Compound & Space group & Case & Method & Remark & Surface energy σ [J/m^2] & observed \\
\hline
Al1 Fe6 Sn1 (001) & P4/mmm & - & r2SCAN meta-GGA & - & 1.55 & - \\
Gd3 O36 Sb1 Ta12 (11$\bar{2}$) & Cm & - & r2SCAN meta-GGA & - & 1.39 & - \\
Ag1 In1 Te3 Zn1 (105) & I$\bar{4}$2d & - & r2SCAN+rVV10 & perhaps lowered by a distortion & 0.43 & - \\
Ba1 In6 O12 Sr2 (11$\bar{2}$0) & P$\bar{6}$ & - & r2SCAN meta-GGA & may be polar & 1.70 & - \\
HfNbC2 & R3m & (01-15) surface & r2SCAN meta-GGA & - & 2.20 & - \\
Ge1 Zr2 (110) & I4/mcm & - & r2SCAN meta-GGA & - & 2.25 & - \\
AgZn2F5 & Cmcm & (100) surface & r2SCAN+rVV10 & - & 0.64 & - \\
Co1 Ga5 Zr1 (113) & P4/mmm & treated as non-magnetic & GGA-PBEsol & - & 1.28 & - \\
K & Im-3m & (321) surface & r2SCAN meta-GGA & - & 0.13 & K (bcc, Im-3m): mean surface energy = 0.149 J/m² \\
Ga8 Ir1 Lu2 (101) & P4/mmm & - & r2SCAN meta-GGA & - & 1.18 & - \\
Al1 O48 Rh7 Sr16 Ta8 (110) & I4/m & - & r2SCAN meta-GGA & - & 1.42 & - \\
Hf1 O1 Zr3 (111) & Pm$\bar{3}$m & - & r2SCAN meta-GGA & - & 1.87 & - \\
Be3 Rh4 Si1 (116) & I4/mmm & - & r2SCAN meta-GGA & - & 2.60 & - \\
orthorhombic perovskite NdGaO$_3$ (121) & - & - & r2SCAN meta-GGA & - & 1.34 & - \\
Ge3 Ni1 Sc3 (001) & C2/m & treated as non-magnetic & r2SCAN meta-GGA & - & 1.34 & - \\
Bi1 Ga3 N20 O56 (110) & I$\bar{4}$ & - & r2SCAN+rVV10 & may be polar & 0.34 & - \\
Ba2 O9 V3 (001) & P2$_1$ & - & r2SCAN meta-GGA & - & 0.57 & - \\
Be1 Br40 Hg7 Tl24 (101) & I$\bar{4}$m2 & - & r2SCAN meta-GGA & - & 0.12 & - \\
Na2ZrO3 & C2/m & (10-1) surface & r2SCAN meta-GGA & - & 0.82 & - \\
Hf15 O32 V1 (01$\bar{2}$) & P1 & - & r2SCAN meta-GGA & - & 1.38 & - \\
Ru2O5 & C2/c & (310) surface & r2SCAN meta-GGA & - & 1.19 & - \\
C15 CaPt2 & Fd-3m & (211) surface & GGA-PBEsol & - & 1.55 & - \\
Ba1 O6 Pb1 Si2 (130) & Cmcm & - & r2SCAN meta-GGA & - & 0.83 & - \\
Eu1 H2 (112) & Pnma & - & r2SCAN meta-GGA & - & 0.76 & - \\
Cu2 Si3 Zr2 (114) & P4/nmm & - & r2SCAN meta-GGA & - & 1.71 & - \\
Al2 Au2 Ce1 (112) & P4/nmm & - & r2SCAN meta-GGA & - & 1.21 & - \\
Sc3Se2S & Immm & (103) surface & r2SCAN meta-GGA & - & 0.52 & - \\
Hf2 N1 Ti1 (110) & C222$_1$ & - & r2SCAN meta-GGA & - & 2.26 & - \\
ordered MgTe$_{0.0625}$S$_{0.9375}$ (310) & I$\bar{4}$3m & - & r2SCAN meta-GGA & - & 0.95 & - \\
LiHoS2 & R-3m & (0001) surface & r2SCAN+rVV10 & may be polar & 1.49 & - \\
Au1 Cd1 Rb1 S2 (012) & Pcca & - & r2SCAN meta-GGA & - & 0.36 & - \\
Al1 La3 Pd3 (010) & Cmcm & - & r2SCAN meta-GGA & - & 1.00 & - \\